Simulation summary

Q: What does LDA give for PbHg₂SeTe₂ (Imm2) (remark: doubtful)?
A: The hole effective mass (harmonic mean over directions) is 0.310 mₑ.

Task: estimate the LDA result for YSc2Al3N6 (C2/m).
Answer: hole effective mass (harmonic mean over directions) 0.467 mₑ